{"compound": "Ir3RhAl4", "space_group": "Im-3m", "method": "r2SCAN meta-GGA", "volume per atom [A^3/atom]": 13}
{"compound": "trigonal ScGa2Al3N6", "space_group": "P3m1", "method": "PET-OMat-S (machine-learned potential)", "volume per atom [A^3/atom]": 12}
{"compound": "Hf2InC MAX phase", "space_group": "P63/mmc", "system": "+2.4% uniaxial strain along [1-100]", "method": "SevenNet-0 (machine-learned potential)", "volume per atom [A^3/atom]": 18}
{"compound": "monoclinic YInSc2Al2N6", "space_group": "C2", "system": "+1.6% uniaxial strain along [010]", "method": "DFT (PBE)", "volume per atom [A^3/atom]": 11}
{"compound": "orthorhombic CdHg3STe3", "space_group": "Pmm2", "system": "+2.25% uniaxial strain along [100]", "method": "PET-OMAD-S (machine-learned potential)", "volume per atom [A^3/atom]": 32}
{"compound": "cubic Ca2TaTiO6", "space_group": "Fm-3m", "method": "DFT (PBEsol)", "volume per atom [A^3/atom]": 12}
{"compound": "tetragonal Co2Ni3Si10", "space_group": "I4/mmm", "system": "-4.5% biaxial strain in the (001) plane", "method": "DFT (PBEsol)", "volume per atom [A^3/atom]": 12}
{"compound": "trigonal HfSSe", "space_group": "P3m1", "method": "SevenNet-l3i5+D3(BJ) (machine-learned potential)", "volume per atom [A^3/atom]": 23}
{"compound": "ZrTaN2", "space_group": "P4/mmm", "method": "SevenNet-0 (machine-learned potential)", "volume per atom [A^3/atom]": 12}
{"compound": "tetragonal Mn2FeCo", "space_group": "P4/mmm", "method": "optB88-vdW", "volume per atom [A^3/atom]": 11}
{"compound": "monoclinic Sc3InN4", "space_group": "C2/m", "system": "C2/m order with 46% unlike pairs", "method": "PET-MAD-S 1.6+D3(BJ) (machine-learned potential)", "volume per atom [A^3/atom]": 12}
{"compound": "cubic Hf5SiN8", "space_group": "F-43m", "method": "SevenNet-0+D3(BJ) (machine-learned potential)", "volume per atom [A^3/atom]": 12}
{"compound": "orthorhombic Cs2PbO3", "space_group": "Cmc21", "system": "-1% uniaxial strain along [001]", "method": "DFT (PBE)", "volume per atom [A^3/atom]": 23}
{"compound": "trigonal Pb3Se2Te", "space_group": "P-3m1", "method": "PET-OMat-S (machine-learned potential)", "volume per atom [A^3/atom]": 32}
{"compound": "rhombohedral RuPdSi4", "space_group": "R-3m", "system": "+0.5% biaxial strain in the (0001) plane", "method": "DFT (PBE)", "volume per atom [A^3/atom]": 16}
{"compound": "PtPdNi2Si4", "space_group": "Pm", "method": "RPBE", "volume per atom [A^3/atom]": 14}